compound, space group, theory, remark, top optical phonon [cm⁻¹]
Hf₂MoAu, "Fm-3m, #225", MACE-MPA-0 (machine-learned potential), without LO-TO splitting, 159